Computed values

crystal & symmetry & system & theory & remark & result \\
\hline
Mg8Ge3SiO16 & P-4m2 & - & r2SCAN & - & net magnetization 0.0 μB per atom \\
Sr2La2Mg2TaSbO12 & P1 & (001) surface & r2SCAN & - & surface energy γ 1.4 J/m² \\
copper titanium oxide Cu2Ti3O7 & P-1, no. 2 & - & r²SCAN+U & - & net magnetization 0.0 μB per atom \\
Hf2ReCo intermetallic & Fm-3m, no. 225 & - & r2SCAN & - & average volume per atom 17 A^3/atom \\
KBa6Sr8Gd(O2)16 & P1, no. 1 & - & r2SCAN & - & bulk modulus B 74 GPa \\
BaSnAs2 & I4/mcm & (112) surface & r2SCAN & - & surface energy γ 0.6 J/m² \\
Ga8B7N7Cl24 & P1 & - & HSE06 & - & theoretical VBM–CBM gap 3.5 eV \\
Ca3SbBO3 & P63/mmc & - & r2SCAN & - & bulk modulus B 67 GPa \\
nickel aluminum oxide Ni7Al2O10 & P-1, no. 2 & ion: Cu, by: interstitial, directions: 1 & a search for hops corrected in HSE06 (with a learned potential, which alone relaxed some or all structures) & - & Em (Cu_i, lowest-barrier path, HSE06) 5.15 eV \\
In4GaSbAs4 & I-4, no. 82 & - & the study of doping limits (r²SCAN, against HSE06's band edges) & - & EF − EV at the p-type doping limit -0.54 eV; n-type doping limit (E_CBM − EF) -1.06 eV \\
zinc nickel oxide Zn2Ni3O8 & C2/m, no. 12 & - & r²SCAN+U & - & bulk modulus B 172 GPa \\
Cs2Sc3O2N2 & P21/m, no. 11 & - & r²SCAN+rVV10 & - & average volume per atom 29 A^3/atom \\
Cs3Ta2As4O12Cl & P-1, no. 2 & point defect Ge_As & r²SCAN, against HSE06's band edges & - & donor ionization energy ΔED from the conduction band edge 2.18 eV; EA − EV 2.27 eV; distance of the deepest charge transition level from the closer band edge 2.18 eV \\
InGa2O4F & R-3m, no. 166 & anion: F & r²SCAN+rVV10 & - & energy change on hydrolysis to give HF 0.26 eV per H₂O \\
Pr4O3I4(013) slab & Pmm2, no. 25 & - & r²SCAN+rVV10 & may be polar & surface energy γ 0.4 J/m² \\
FeB-type LaSi(110) slab & - & - & r²SCAN+rVV10 & - & surface energy γ 1.1 J/m² \\